First-principles data

At the r2SCAN+rVV10 level, Cr2Te2ICl (Pmm2) shows an electron occupation of the 5p subshell per iodine atom of 5.3, a centre of gravity of the occupied I 5p states with respect to the Fermi energy of -2.60 eV, an electron occupation of the 3p subshell per chlorine atom of 5.5 and a centre of gravity of the occupied Cl 3p states with respect to the Fermi energy of -3.84 eV.
At the DFT (r2SCAN) level, Ba2AgAu4Ge3 (P-4m2) shows an unscreened Drude plasma frequency ħω_p of 4.06 eV, a lowest of the three principal unscreened plasma energies of 3.04 eV, an energy of the lowest plasmon mode of 11.49 eV, a fraction of incident sunlight absorbed by an opaque specimen of 42 %, a daylight transmittance of a 10 nm film of 23 % and a hyperbolic spectral bandwidth Δ(ħω) of 0.00 eV.
According to DFT (r2SCAN), Ru3 Ta1 V2 (P4/mmm) has a L* value of 83, a CIELAB red-green coordinate a* of 1, a b* value of -1 and a chroma C* of 1.
At the DFT (r2SCAN) level, Ag3 Ga1 Pd6 (P2_1/m) shows an unscreened plasma frequency of 3.96 eV, a root-mean-square Fermi velocity of 4.51 ×10⁵ m/s, a figure of merit ρ0λ of 16.6 ×10⁻¹⁶ Ω m², a lowest Drude plasma frequency of 3.66 eV, an ωp,max of 4.23 eV and a ρλ product along the best axis of 15.2 ×10⁻¹⁶ Ω m².
According to DFT (r2SCAN), Ag2Zn4Al3 (P3m1) has a partial DOS of Ag 4d states at EF per eV and Ag atom of 0.040, a partial DOS of Zn 3d states at EF per eV and Zn atom of 0.010 and a partial DOS of Al 3p states at EF per eV and Al atom of 0.26.
According to DFT (r2SCAN), Co1 In1 Rh1 Sc1 (F-43m) has a density of electronic states at εF of 0.33 per eV per atom.
According to r2SCAN shifted to the HSE06 gap, In1 La2 O6 Tm1 (P2_1/c) has a principal refractive index at 589 nm (axis nearly normal to the ab plane) of 2.02, a nb(589 nm) of 2.05 and an index of refraction at 589 nm along a principal axis tilted 4° from a of 2.06.
According to DFT (r2SCAN), CsLiHfF6 (P-31c) has a hole effective mass mh* in the (001) plane of 6.2 m₀ and a mh* along c of 2.8 m₀.
At the r2SCAN+rVV10 level, La6Al2SiSe14 (P3) shows a first-order pressure coefficient of the electronic gap of -38.1 meV/GPa, a calculated ∂Eg/∂(ln V) of 2.11 eV, a calculated derivative of the smallest direct gap with respect to ln V of 1.09 eV and an incompressibility K of 55.5 GPa.
According to DFT (r2SCAN), Sc2Mg2Ir4B (I4/mmm) has an elastic stiffness C11 of 298 GPa, an elastic stiffness C12 of 79.5 GPa, an elastic stiffness C13 of 114 GPa, an elastic stiffness C33 of 249 GPa, an elastic stiffness C44 of 31.3 GPa and an elastic stiffness C66 of 88.0 GPa.
According to r2SCAN+rVV10, Si3H (R-3m) has a me* in the ab plane of 0.21 m₀ and an electron effective mass along the c axis of 18 m₀.
At the DFT (r2SCAN) level, Ca1 Ir1 P1 (P2_13) shows an electron occupation of the 5d subshell per iridium atom of 8.3, a centre of gravity of the occupied Ir 5d states with respect to the Fermi energy of -2.97 eV, an electron occupation of the 3p subshell per phosphorus atom of 3.9 and a centre of gravity of the occupied P 3p states with respect to the Fermi energy of -4.44 eV.
At the r2SCAN+U level, K3Cu2CoF9 (P4/mmm) shows an average partial charge on potassium by Bader partitioning of 0.90 e, an average partial charge on copper by Bader partitioning of 1.45 e, an average partial charge on cobalt by Bader partitioning of 1.55 e and an average partial charge on fluorine by Bader partitioning of -0.79 e.
According to DFT (r2SCAN), Ca1 Ce1 H6 Re1 (F-43m) has a max. NQR freq. (H) of 0.047 MHz.
According to r2SCAN+rVV10, CsRbSiTeS2 (C2/m) has an electric field gradient (EFG) Vzz at cesium nuclei of 2.56 ×10²¹ V/m², an asymmetry parameter of the electric field gradient at Cs of 0.17, a modulus of the cesium nuclear quadrupole coupling e²Qq/h of 0.212 MHz, a max. NQR freq. (Cs) of 0.045 MHz, an electric field gradient (EFG) Vzz at rubidium nuclei of 3.90 ×10²¹ V/m² and an asymmetry parameter of the electric field gradient at Rb of 0.67.
According to DFT (r2SCAN), C3 Ti2 W1 (C2/m) has an electron occupation of the 3d subshell per titanium atom of 2.7, a centre of gravity of the occupied Ti 3d states with respect to the Fermi energy of -3.97 eV, an electron occupation of the 5d subshell per tungsten atom of 4.6, an electron occupation of the 2p subshell per carbon atom of 3.4 and a centre of gravity of the occupied C 2p states with respect to the Fermi energy of -4.37 eV.
According to r2SCAN+rVV10, Cs2 I4 In1 K1 (P2/m) has an electron DOS mass mde of 0.74 m₀, an electron effective density of states (Nc) at room temperature of 1.6e+19 cm⁻³, an energy separation between the two lowest conduction bands of 0.66 eV, a hole effective mass of 2.3 m₀, a valence band DOS mass of 2.9 m₀ and an effective density of states in the valence band at room temperature of 1.2e+20 cm⁻³.
At the r2SCAN+rVV10 level, C9H18N4O6 (P1) shows an effective mass of electrons at an angle of 4° to the crystallographic b axis of 3.6 m₀ and an effective mass of electrons at an angle of 10° to the normal of the ab plane of 28 m₀.
According to DFT (r2SCAN), Bi1 C1 N1 Zr3 (P-3m1) has a partial DOS of Zr 4d states at EF per eV and Zr atom of 0.63, a partial DOS of C 2p states at EF per eV and C atom of 0.077, a partial DOS of Bi 6s states at EF per eV and Bi atom of 0.033, a partial DOS of Bi 6p states at EF per eV and Bi atom of 0.39 and a partial DOS of N 2p states at EF per eV and N atom of 0.12.
According to DFT (r2SCAN), Y3ScAu2 (Pmc21) has a real permittivity ε′ at 633 nm of -0.82 and a dielectric loss factor ε″ at 633 nm wavelength of 18.
According to r2SCAN+U, Cl6 Cu1 Mn1 Na2 (P1) has an effective density of states in the valence band at room temperature of 4.9e+20 cm⁻³, a separation of the two highest valence bands in the VBM spin channel of 0.02 eV and a separation of the valence-band edges of the two spin channels of 0.48 eV.
According to DFT (r2SCAN), Co1 In1 S3 Ta1 (P2_1/m) has an electron occupation of the 3d subshell per cobalt atom of 7.8, a centre of gravity of the occupied Co 3d states with respect to the Fermi energy of -2.52 eV, an electron occupation of the 5s subshell per indium atom of 1.7, a centre of gravity of the occupied In 5s states with respect to the Fermi energy of -4.11 eV, an electron occupation of the 5p subshell per indium atom of 1.0 and an electron occupation of the 5d subshell per tantalum atom of 3.8.
According to r2SCAN+U+rVV10, C12H20CoN2O12 (P-1) has a formation energy per atom of -0.62 eV atom⁻¹.
At the DFT (r2SCAN) level, Al1 Ca1 Mg1 Pt2 (I-4m2) shows a volume of 19.4 A^3/atom.